First-principles data

* a-InGaZnO₄ at a low density of 4.75 g/cm³, O atom (bonded to 2 Ga and 1 Zn; 3.93 Å from the defect) at an O vacancy holding one H (charge -1; as H on metal; the missing O was bonded to 3 In; nearest metals In at 1.6 Å, In at 1.9 Å, In at 2.1 Å, Zn at 3.0 Å and Zn at 3.3 Å): r²SCAN (remark: not checked against measurements; a learned potential made the glass; it may ionize in a larger cell; metals trap two of the electrons, and in HSE06 such forms are almost never as stable as charge +1; without the cell's charged background, about 0.2 eV higher per unit of positive charge; with the core hole its sign may differ) O 1s binding energy shift without final-state effects, relative to the O average in the defect-free film -0.17 eV, initial-state O 1s core-level binding energy shift relative to the same atom in the defect-free structure -0.06 eV